Simulation summary

## WNb4 (space group I4/m, No. 87)
r²SCAN results
density of states within about 0.2 eV of the Fermi energy: 1.121 states/eV per atom

## NbZrSi (space group Ima2, No. 46), lattice fixed to that of ZrWSi
HSE03+SOC results
computed bandgap energy: 0.00 eV

## ordered Mg0.8Zn0.2O (space group I4/mmm, No. 139), (001) biaxial strain, ε = +2.4%
HSE results
computed minimum direct band gap: 5.260 eV

## W2N (ditungsten nitride) (space group P63/mmc, No. 194)
r2SCAN-L results
atomic volume: 12.3 A^3/atom